fcc Ni(0 0 1) surface, 10.6 Å film; DFT (PBEsol) (remark: doubtful: it includes the strain energy of another functional's geometry); surface energy 2.59 J/m2; vs lab value: Ni (Fm-3m): mean surface energy 2.28 J/m²
CuPt-ordered AlGaAs<sub>2</sub>(11-20) surface, 8.1 Å film; PBE+D3(BJ); electron affinity 3.90 eV